Simulation summary

DFT-r2SCAN run on La2Pd4AuGa3 (space group P-4m2) finished: ε2^inter(0.5 eV) = 114, ε2^inter(0.75 eV) = 52, ε2^inter(1 eV) = 33, ε2^inter(1.25 eV) = 22, ε2^inter(1.5 eV) = 15, ε2^inter(2 eV) = 11
DFT-r2SCAN run on Ba2AgAl2 (space group C2/c) finished: ε2^inter(3 eV) = 10, ε2^inter(5 eV) = 3.7
DFT-r2SCAN run on IrPdCuGa (space group F-43m) finished: ε2^inter(0.5 eV) = 21, ε2^inter(0.75 eV) = 34, ε2^inter(1 eV) = 29, ε2^inter(1.25 eV) = 25, ε2^inter(1.5 eV) = 26, ε2^inter(2 eV) = 18
DFT-r2SCAN run on Rh2TiGa (space group Fm-3m) finished: ε2^inter(0.5 eV) = 18, ε2^inter(0.75 eV) = 30, ε2^inter(1 eV) = 31, ε2^inter(1.25 eV) = 7.5, ε2^inter(1.5 eV) = 5.3, ε2^inter(2 eV) = 18
DFT-r2SCAN run on YAg2Zn9 (space group R-3m) finished: ε2^inter(3 eV) = 19, ε2^inter(5 eV) = 4.7
DFT-r2SCAN run on Sc3Hf5N8 (space group R-3m) finished: ε2^inter(0.5 eV) = 28, ε2^inter(0.75 eV) = 6.5, ε2^inter(1 eV) = 2.5, ε2^inter(1.25 eV) = 1.3, ε2^inter(1.5 eV) = 0.70, ε2^inter(2 eV) = 0.31
DFT-r2SCAN run on Ba2Pd4CuGa3 (space group P-4m2) finished: ε2^inter(3 eV) = 8.4, ε2^inter(5 eV) = 4.4
r2SCAN+rVV10 run on Ba2PtBi3 (space group Fmmm) finished: ε2^inter(3 eV) = 8.7, ε2^inter(5 eV) = 6.4
DFT-r2SCAN run on VFe2Ni (space group P4/mmm) finished: ε2^inter(3 eV) = 23, ε2^inter(5 eV) = 7.1
DFT-r2SCAN run on CoPd4Au (space group Pmmm) finished: ε2^inter(3 eV) = 11, ε2^inter(5 eV) = 5.2
DFT-r2SCAN run on CoPd3 (space group I4/mmm) finished: ε2^inter(3 eV) = 11, ε2^inter(5 eV) = 5.0
DFT-r2SCAN run on SrPt2P (space group P6_222) finished: ε2^inter(0.5 eV) = 35, ε2^inter(0.75 eV) = 30, ε2^inter(1 eV) = 16, ε2^inter(1.25 eV) = 19, ε2^inter(1.5 eV) = 14, ε2^inter(2 eV) = 19
DFT-r2SCAN run on LaRh3 (space group R-3m) finished: ε2^inter(0.5 eV) = 83, ε2^inter(0.75 eV) = 59, ε2^inter(1 eV) = 49, ε2^inter(1.25 eV) = 47, ε2^inter(1.5 eV) = 44, ε2^inter(2 eV) = 29
DFT-r2SCAN run on CaAu8Zn4 (space group I4/mmm) finished: ε2^inter(3 eV) = 4.7, ε2^inter(5 eV) = 5.3
DFT-r2SCAN run on SrAuZnSn2 (space group I-4m2) finished: ε2^inter(3 eV) = 14, ε2^inter(5 eV) = 4.8
DFT-r2SCAN run on BaCo2Ga3Al6 (space group P6/mmm) finished: ε2^inter(0.5 eV) = 7.6, ε2^inter(0.75 eV) = 9.6, ε2^inter(1 eV) = 16, ε2^inter(1.25 eV) = 27, ε2^inter(1.5 eV) = 35, ε2^inter(2 eV) = 27
DFT-r2SCAN run on ScNi3Zn2 (space group P6/mmm) finished: ε2^inter(0.5 eV) = 95, ε2^inter(0.75 eV) = 35, ε2^inter(1 eV) = 42, ε2^inter(1.25 eV) = 38, ε2^inter(1.5 eV) = 29, ε2^inter(2 eV) = 12
DFT-r2SCAN run on Ba2MgZn4In3 (space group P-4m2) finished: ε2^inter(0.5 eV) = 48, ε2^inter(0.75 eV) = 33, ε2^inter(1 eV) = 25, ε2^inter(1.25 eV) = 21, ε2^inter(1.5 eV) = 18, ε2^inter(2 eV) = 20
DFT-r2SCAN run on Sc3PtAu2 (space group P4/mmm) finished: ε2^inter(3 eV) = 5.0, ε2^inter(5 eV) = 11
DFT-r2SCAN run on YCo2As2 (space group P4/nmm) finished: ε2^inter(0.5 eV) = 46, ε2^inter(0.75 eV) = 27, ε2^inter(1 eV) = 22, ε2^inter(1.25 eV) = 20, ε2^inter(1.5 eV) = 16, ε2^inter(2 eV) = 15
DFT-r2SCAN run on Sr2Au4In3Bi (space group P-4m2) finished: ε2^inter(0.5 eV) = 92, ε2^inter(0.75 eV) = 53, ε2^inter(1 eV) = 34, ε2^inter(1.25 eV) = 25, ε2^inter(1.5 eV) = 20, ε2^inter(2 eV) = 13
DFT-r2SCAN run on MgCuAg (space group P4/nmm) finished: ε2^inter(3 eV) = 7.9, ε2^inter(5 eV) = 3.6
DFT-r2SCAN run on Y2CuZn3Al4 (space group P-4m2) finished: ε2^inter(0.5 eV) = 47, ε2^inter(0.75 eV) = 25, ε2^inter(1 eV) = 21, ε2^inter(1.25 eV) = 21, ε2^inter(1.5 eV) = 24, ε2^inter(2 eV) = 21
DFT-r2SCAN run on MgGa3Al (space group Cmce) finished: ε2^inter(3 eV) = 11, ε2^inter(5 eV) = 2.2
DFT-r2SCAN run on Ti8PdAu3 (space group P4/mmm) finished: ε2^inter(3 eV) = 11, ε2^inter(5 eV) = 8.3
DFT-r2SCAN run on Ni2Pd (space group Fd-3m) finished: ε2^inter(0.5 eV) = 119, ε2^inter(0.75 eV) = 52, ε2^inter(1 eV) = 33, ε2^inter(1.25 eV) = 36, ε2^inter(1.5 eV) = 27, ε2^inter(2 eV) = 23
DFT-r2SCAN run on TbAuAl (space group Pnma) finished: ε2^inter(3 eV) = 8.7, ε2^inter(5 eV) = 8.4
DFT-r2SCAN run on Y2Cu6Al (space group P-3m1) finished: ε2^inter(3 eV) = 7.0, ε2^inter(5 eV) = 6.1
DFT-r2SCAN run on Y4Ru3Au (space group P4/mmm) finished: ε2^inter(3 eV) = 9.6, ε2^inter(5 eV) = 8.5
DFT-r2SCAN run on La5Cu2Ga3Al15 (space group I4mm) finished: ε2^inter(3 eV) = 20, ε2^inter(5 eV) = 7.9
DFT-r2SCAN run on TiNi2Ga2 (space group Pmmn) finished: ε2^inter(3 eV) = 20, ε2^inter(5 eV) = 10
DFT-r2SCAN run on Sc6Cu5Au (space group Cmmm) finished: ε2^inter(3 eV) = 7.9, ε2^inter(5 eV) = 9.1